DFT results

Task: estimate the DFT-PBEsol result for the (100) surface of Ti5NbN6 [C2/m] (19.1 Å film).
Answer: near-Fermi-level density of states (DOS, window half-width ≈ 0.2 eV) 0.431 states/eV per atom

Task: estimate the DFT-PBEsol result for a niobium-on-iridium substitution in IrO2 [Pa-3] (substituted fraction x = 1/8).
Answer: substitutional energy -5.69 eV

Q: What does DFT-PBE give for a (110) slab of HfCo (approximately 9 Å thick, with Fe on the outermost Hf sites)?
A: The magnetization M is 1.22 Bohr magnetons per atom.

Task: estimate the DFT-r2SCAN result for YScInN3 [Imm2] (remark: doubtful).
Answer: harmonic mean of the directional hole effective masses 0.626 m₀

Q: What does HSE06@PBE give for a cesium-on-potassium substitution in ordered K0.5Na0.5MgF3 [P4/mmm] (substituted fraction x = 1/4)?
A: The computed largest gap near E_F is 8.807 eV and the computed energy gap between occupied and unoccupied states is 8.807 eV.

Task: estimate the WC result for VTiCN [R3m].
Answer: near-Fermi-level density of states (DOS, window half-width ≈ 0.4 eV) 0.427 states/eV per atom

Q: What does HSEsol give for a neutral silicon antisite on the titanium site (site 2 of 2) in TiSiC2 [P3m1] (supercell of 32 atoms)?
A: The computed largest gap near E_F is 1.835 eV and the computed energy gap between occupied and unoccupied states is 1.835 eV.

Task: estimate the r2SCAN+rVV10 result for Ti5VN6 [C2/m] (remark: doubtful: it includes the strain energy of another functional's geometry).
Answer: E_f -1.93 eV atom⁻¹

Q: What does DFT (LDA) give for MgTiB4 [Immm] (remark: doubtful: it includes the strain energy of another functional's geometry)?
A: The E_f is -0.56 eV atom⁻¹.

Task: estimate the AM05 result for a neutral titanium antisite on the vanadium site in TiVGe4 [F222] (supercell of 36 atoms).
Answer: near-Fermi-level density of states (DOS, window half-width ≈ 0.4 eV) 0.439 states/eV per atom

Task: estimate the DFT-HSE06 result for the neutral molybdenum vacancy (next to 3 S and 3 Te) in a sheet of ordered MoSe0.25S0.75Te (supercell of 36 atoms) (remark: doubtful).
Answer: electron affinity χ 5.25 eV

Q: What does DFT-r2SCAN give for W4Mo3 [I4/mmm]?
A: The a is 3.161 Å and the cell parameter along the c axis is 22.12 Å.

Q: What does DFT-HSE06 give for a (010) slab of Y3Sc2InN6 (thickness ≈ 7 Å, indexed as {110} in the underlying tetragonal cell)?
A: The computed band gap is 1.86 eV.

Q: What does DFT-r2SCAN give for TiIrSi2 [P21/m]?
A: The E_f is -0.63 eV atom⁻¹.

Q: What does PET-OMat-S (machine-learned potential) give for a CaAg(100) slab [Cmcm] (4.1 Å thick)?
A: The surface energy σ is 0.59 J/m2.

Q: What does DFT-PBEsol give for Hg substituting for Cu (site 1 of 2) in Cu3PTe4 [I-42m] (1 in 12)?
A: The near-Fermi-level density of states (DOS, window half-width ≈ 0.4 eV) is 0.305 states/eV per atom.

Q: What does DFT-PBEsol give for LaPtGe [I41md]?
A: The near-Fermi-level density of states (DOS, window half-width ≈ 0.2 eV) is 0.627 states/eV per atom.

Q: What does r2SCAN+D3(BJ) give for ordered Hf0.75Ti0.25S2 [P2/m]?
A: The a is 8.478 Å, the unit-cell edge length b is 3.573 Å, the cell parameter along the c axis is 8.505 Å, the volumetric mass density is 5.423 g/cm3, the ⟨d_NN⟩ is 2.488 Å and the β angle of the conventional unit cell is 93.39 deg.

Task: estimate the DFT-r2SCAN result for the neutral indium vacancy (site 2 of 2) in ordered Sc0.4In0.4Al0.2N [R3m] (relative to the pure elements, supercell of 40 atoms) (remark: doubtful).
Answer: formation enthalpy 4.99 eV

In experiments on AlAs (F-43m), the ionisation energy is 6 eV.
Q: What does DFT-PBE give for a WZ AlAs(10-10) slab (6.9 Å thick)?
A: The ionization potential is 5.28 eV.

Q: What does DFT-PBEsol give for the (001) surface of bcc Fe [Im-3m] (12.6 Å film)?
A: The ⟨d_NN⟩ is 2.404 Å, the geometric slab thickness excluding atomic radii is 11.12 Å and the shortest nearest-neighbor distance is 2.398 Å.

Task: estimate the DFT (LDA) result for a MnCoNi2(110) slab [Pmmm] (3.9 Å thick) (remark: not the ground state; doubtful).
Answer: magnetization M 1.50 Bohr magnetons per atom

Q: What does DFT (LDA) give for a chlorine-on-oxygen substitution (site 5 of 5) in Y2GeSiO7 [Cm] (substituted fraction x = 1/21)?
A: The net magnetic moment of the simulation cell (spin only) is 1 μ_B and the maximum site-projected spin moment is 0.509 μ_B.

Task: estimate the DFT-PBE result for the (11-20) surface of CaV2As2 [P-3m1] (5.9 Å film).
Answer: surface energy σ 1.02 J/m2

Q: What does DFT-r2SCAN give for a NbVO5(010) slab [Cm] (7.4 Å thick)?
A: The surface energy σ is 0.52 J/m2.

Task: estimate the DFT-PBE result for the (001) surface of MnP-type VAs [Pnma] (9.4 Å film).
Answer: surface energy σ 1.69 J/m2

Q: What does PBEsol+SOC give for a niobium-on-zirconium substitution in ZrTi2N3 [P-3m1] (25% Nb substitution)?
A: The near-Fermi-level density of states (DOS, window half-width ≈ 0.4 eV) is 0.410 states/eV per atom.

Q: What does DFT-PBE give for a gold-on-iron substitution in FeIn2S4 [I41/amd] (substituted fraction x = 1/4)?
A: The a is 7.586 Å, the cell parameter along the c axis is 10.72 Å, the avg. dopant–NN distance (4 neighbors) is 2.488 Å and the per-atom volume change ΔV/V_0 is 1.636 %.

Task: estimate the DFT-r2SCAN result for a (0001) slab of Ba3GaN3 (thickness: approx. 8 Å, indexing: ordered cell).
Answer: ionization potential 2.94 eV

Q: What does MACE-MPA-0 (machine-learned potential) give for Ba2PbTi3O9 [P3m1] (remark: doubtful: the cell and its end members may not have kept one structure)?
A: The energy of mixing ΔE_mix (reference states: BaTiO3 and PbTiO3, both in space group R3m) is -2.766 meV per atom.

Task: estimate the r2SCAN+rVV10 result for a cobalt-on-platinum substitution in ordered TiPtSi0.5Ge0.5 [P-4m2] (substituted fraction x = 1/8) (remark: doubtful: the moment doesn't fit the electron count, so bands are partly filled on this k-mesh).
Answer: net magnetic moment of the simulation cell (spin only) 0.756 μ_B and maximum site-projected spin moment 0.102 μ_B

Q: What does DFT-PBE give for a CoCu(11-20) slab [R-3m] (3.7 Å thick)?
A: The electron work function is 4.44 eV.